Task: estimate the PBEsol result for CdZnSe2 (P-4m2) (+2% biaxial strain in the (001) plane) (remark: doubtful).
Answer: average high-frequency dielectric constant 8.635 and long-wavelength refractive index n∞ averaged over polarisation directions 2.939

Q: What does PBEsol give for orthorhombic MgZn3Te2SSe (Amm2) (remark: doubtful)?
A: The average high-frequency dielectric constant is 7.349 and the long-wavelength refractive index n∞ averaged over polarisation directions is 2.711.

Q: What does PBEsol give for trigonal Th2NAsO (P3m1) ((0001)-plane biaxial strain: +1.5%) (remark: doubtful)?
A: The average high-frequency dielectric constant is 9.835 and the long-wavelength refractive index n∞ averaged over polarisation directions is 3.136.

Task: estimate the PBEsol result for Ca4PSbBr2 (P2/m) (remark: doubtful).
Answer: average high-frequency dielectric constant 6.604 and long-wavelength refractive index n∞ averaged over polarisation directions 2.570

Task: estimate the AK13 result for rhombohedral Sr2TeI2 (R-3m).
Answer: average high-frequency dielectric constant 3.528, long-wavelength refractive index n∞ averaged over polarisation directions 1.878 and extraordinary minus ordinary refractive index -0.077

Task: estimate the LDA+U result for trigonal KLiZnTe2 (P3m1) (remark: doubtful).
Answer: average high-frequency dielectric constant 6.351 and long-wavelength refractive index n∞ averaged over polarisation directions 2.520

Task: estimate the PBEsol result for trigonal Cs3YNb2O8 (P-3m1).
Answer: average high-frequency dielectric constant 3.431, long-wavelength refractive index n∞ averaged over polarisation directions 1.852 and extraordinary minus ordinary refractive index -0.007

Q: What does PBEsol give for tetragonal In3Al2As5 (I-4m2) (lattice fixed to that of In3Al2P5) (remark: doubtful)?
A: The average high-frequency dielectric constant is 11.18 and the long-wavelength refractive index n∞ averaged over polarisation directions is 3.343.

Task: estimate the SG4 result for rhombohedral BaSrBiTaO6 (R3).
Answer: average high-frequency dielectric constant 5.494, long-wavelength refractive index n∞ averaged over polarisation directions 2.344 and extraordinary minus ordinary refractive index -0.048

Q: What does r2SCAN+D3(BJ) give for monoclinic Bi2TaNbO8 (P2)?
A: The average high-frequency dielectric constant is 6.011 and the long-wavelength refractive index n∞ averaged over polarisation directions is 2.452.

Q: What does r2SCAN give for tetragonal NaPtPS4 (I4/mcm)?
A: The average high-frequency dielectric constant is 4.949 and the long-wavelength refractive index n∞ averaged over polarisation directions is 2.225.

Task: estimate the r2SCAN result for tetragonal Au2GaBS4 (I-4) (remark: doubtful).
Answer: average high-frequency dielectric constant 9.017 and long-wavelength refractive index n∞ averaged over polarisation directions 3.003

Q: What does r2SCAN+D3(BJ)-ATM give for monoclinic K2ScSbTe3S (Pm) (under uniaxial strain of +1.2% in the [001] direction)?
A: The average high-frequency dielectric constant is 8.276 and the long-wavelength refractive index n∞ averaged over polarisation directions is 2.877.

Task: estimate the GAM result for rhombohedral KYS2 (R-3m) ((11-20)-plane biaxial strain: -1%).
Answer: average high-frequency dielectric constant 4.521 and long-wavelength refractive index n∞ averaged over polarisation directions 2.126

Q: What does PBEsol give for orthorhombic LuSF (Cmcm)?
A: The average high-frequency dielectric constant is 6.017 and the long-wavelength refractive index n∞ averaged over polarisation directions is 2.453.

Task: estimate the r2SCAN result for hexagonal LiIBr2 (P6_3/mmc) (remark: doubtful).
Answer: average high-frequency dielectric constant 4.438 and long-wavelength refractive index n∞ averaged over polarisation directions 2.107

Q: What does PBEsol give for monoclinic PdTeO4 (C2/c) (remark: doubtful)?
A: The average high-frequency dielectric constant is 6.693 and the long-wavelength refractive index n∞ averaged over polarisation directions is 2.587.

Task: estimate the r2SCAN result for orthorhombic LaS2 (lanthanum disulphide) (Immm).
Answer: average high-frequency dielectric constant 5.589 and long-wavelength refractive index n∞ averaged over polarisation directions 2.364

Q: What does r2SCAN give for triclinic KCdSbBr5Cl (P1)?
A: The average high-frequency dielectric constant is 3.523 and the long-wavelength refractive index n∞ averaged over polarisation directions is 1.877.

Task: estimate the PBEsol result for Sr3Bi2O8 (R-3m) (on the lattice of Sr3V2O8) (remark: doubtful).
Answer: average high-frequency dielectric constant 5.089 and long-wavelength refractive index n∞ averaged over polarisation directions 2.256

Q: What does r2SCAN give for monoclinic Cs2Hg2Br2I3Cl (Pm)?
A: The average high-frequency dielectric constant is 3.323 and the long-wavelength refractive index n∞ averaged over polarisation directions is 1.823.

Q: What does PBEsol give for monoclinic HgTlInSnI4 (Cm) (remark: doubtful)?
A: The average high-frequency dielectric constant is 9.380 and the long-wavelength refractive index n∞ averaged over polarisation directions is 3.063.

Task: estimate the r2SCAN+D3(BJ) result for tetragonal Ba4SbTe2I (I4/mmm) (remark: doubtful).
Answer: average high-frequency dielectric constant 6.156 and long-wavelength refractive index n∞ averaged over polarisation directions 2.481

Q: What does AM05 give for CdMg3Se4 (R-3m)?
A: The average high-frequency dielectric constant is 7.671, the long-wavelength refractive index n∞ averaged over polarisation directions is 2.770 and the extraordinary minus ordinary refractive index is -0.008.